compound; symmetry; case; functional; result
Cu2GaAlSeS3; P1, triclinic; -; PET-OMAD-S+D3(BJ) (machine-learned potential); volume 18.3 Å³ per atom
VNIBr3; P-1, triclinic; with the lattice vectors of VNICl3; HSE06+D3(BJ); theoretical bandgap 2.06 eV